Within r2SCAN on HSE06 geometries, C on Si's site next to interstitial Li in α-quartz SiO2 (P3221) (charge 0, spin 1/2, about C1 symmetry, nucleus: Si with 4 O at 1.61 to 1.62 Å, 2.92 Å from the atom with the most spin) (remark: the isotropic part lacks core polarization) is found to have an isotropic HFCC of ²⁹Si of -14.3 MHz and an anisotropic part b of the silicon-29 hyperfine interaction (where A∥ = a + 2b) of -2.33 MHz.
Within DD-PBE0 on HSE06 geometries, Au on Si's site next to interstitial Mn in diamond cubic Si (Fd-3m) (charge -1, spin 5/2, about C3v symmetry, nucleus: Si with 4 Si at 2.32 to 2.36 Å, 4.82 Å from the atom with the most spin, mean of 3 alike) (remark: sensitive to the k-mesh; the isotropic part lacks core polarization) is found to have an isotropic HFCC of ²⁹Si of -11.6 MHz and an anisotropic part b of the silicon-29 hyperfine interaction (where A∥ = a + 2b) of -1.21 MHz.
Within HSE06, Au on Si's site in zinc-blende SiGe (F-43m) (an ordered alloy, charge +1, spin 1, about C1 symmetry, nucleus: Si with 4 Ge at 2.39 to 2.40 Å, 3.96 Å from the atom with the most spin) (remark: the ground state is unsure; the isotropic part lacks core polarization) is found to have an isotropic HFCC of ²⁹Si of -3.84 MHz and an anisotropic part b of the silicon-29 hyperfine interaction (where A∥ = a + 2b) of -2.10 MHz.
Within HSE06, Be on Si's site next to vanadium (V, which isn't a vacancy) on Si's site in 4H-SiC (P63mc) (4H polytype, charge -2, spin 1/2, on the hexagonal site of Si and the quasi-cubic site of Si, about Cs symmetry, nucleus: Si with 4 C at 1.85 to 1.89 Å, 2.96 Å from the atom with the most spin, mean of 2 alike) (remark: the isotropic part lacks core polarization) is found to have an isotropic HFCC of ²⁹Si of -26.8 MHz and an anisotropic part b of the silicon-29 hyperfine interaction (where A∥ = a + 2b) of -1.52 MHz.
Within PBEsol on HSE06 geometries, a vanadium dopant on a Si site in beta-Si3N4 (#176) (charge -1, spin 1, about Cs symmetry, nucleus: Si with 4 N at 1.69 to 1.75 Å, 3.16 Å from the atom with the most spin, mean of 2 alike) (remark: the isotropic part lacks core polarization) is found to have an isotropic HFCC of ²⁹Si of -18.1 MHz and an anisotropic part b of the silicon-29 hyperfine interaction (where A∥ = a + 2b) of -0.91 MHz.